Computed values

[r2SCAN+rVV10 with independent particles and HSE06's gap] Na4BaAsP (R3m): IPA optical dielectric constant = 7.40, polarization-dependent absorption edge shift = 0.03 eV, absorption coefficient at 589 nm = 6.37 per μm